DFT results

Q: What does PET-MAD-S 1.6 (machine-learned potential) give for K₂NaH₂F (#8) (+2.4% biaxial strain parallel to (001), zero out-of-plane strain)?
A: The ΔE vs. the undeformed cell is 3.193 meV per atom and the mean in-plane normal stress in the tension-positive convention is 1.098 GPa.

Task: estimate the PBEsol result for CuGaC₄N₄ (#215) (+1.5% uniaxial deformation along [111]).
Answer: ΔE vs. the undeformed cell 0.273 meV per atom and uniaxial stress σ (positive in tension) 0.301 GPa

Task: estimate the PBEsol result for In3Al2As3Sb2 (R3m) (-1.5% biaxial strain in the (10-10) plane).
Answer: ΔE vs. the undeformed cell 3.740 meV per atom and mean in-plane normal stress in the tension-positive convention -1.490 GPa

Q: What does PBEsol give for NaLa2TaO6 (P21/c) (+3% uniaxial strain along [100])?
A: The ΔE vs. the undeformed cell is 5.816 meV per atom and the uniaxial stress σ (positive in tension) is 4.578 GPa.